Task: estimate the DFT (r2SCAN) result for (0001) cleavage of Ti2AlN (P6_3/mmc) (MAX phase, fracture between planes separated by 2.24 Å, exposing Ti on one face and Al on the other) (remark: r2SCAN probably overstates the clean faces' magnetism).
Answer: decohesion energy without relaxation at a separation of 1.05 Å beyond the equilibrium interplanar spacing 2.414 J/m^2, decohesion energy without relaxation at a separation of 1.4 Å beyond the equilibrium interplanar spacing 3.214 J/m^2, decohesion energy without relaxation at a separation of 1.9 Å beyond the equilibrium interplanar spacing 4.001 J/m^2, decohesion energy without relaxation at a separation of 2.6 Å beyond the equilibrium interplanar spacing 4.458 J/m^2, decohesion energy without relaxation at a separation of 3.6 Å beyond the equilibrium interplanar spacing 4.635 J/m^2 and ideal work of separation (rigid, fully separated) 4.698 J/m^2

Q: What does DFT (r2SCAN) give for cleavage through a sheet of Sb on N sites in the (10-10) plane of AlN (P63mc) (wurtzite structure, 1.62 Sb per nm² or 1 per 4 primitive cells of the plane, neutral cell, cut between atomic planes 1.79 Å apart, with Al and N outermost on both sides)?
A: The decohesion energy without relaxation at a separation of 0.25 Å beyond the equilibrium interplanar spacing is 0.514 J/m^2, the decohesion energy without relaxation at a separation of 0.45 Å beyond the equilibrium interplanar spacing is 1.262 J/m^2, the decohesion energy without relaxation at a separation of 0.65 Å beyond the equilibrium interplanar spacing is 2.031 J/m^2, the decohesion energy without relaxation at a separation of 0.9 Å beyond the equilibrium interplanar spacing is 2.870 J/m^2, the decohesion energy without relaxation at a separation of 1.4 Å beyond the equilibrium interplanar spacing is 3.994 J/m^2 and the decohesion energy without relaxation at a separation of 2.2 Å beyond the equilibrium interplanar spacing is 4.726 J/m^2.